Al6NiCo3Ti2 (I4mm, #107) was studied in PBEsol+SOC (remark: doubtful: it includes the strain energy of another functional's geometry), where its formation energy referenced to the P4/mmm phases of TiNi2Al3 and TiCo2Al3 equals 6.693 meV per atom.